Calculated properties

Crystal & Space group & Functional & Remark & ion-clamped dielectric constant & Optical refractive index & Optical birefringence & sub-bandgap reflectance & Electronic part of the polarisability (αel) [Å³ per formula unit] & Highest LO frequency of the IR-active modes [1/cm] \\
\hline
TlBaVO4 & Pnma & r2SCAN & has imaginary modes & 4.08 & 2.02 & 0.064 & 0.114 & 14.8 & 879 \\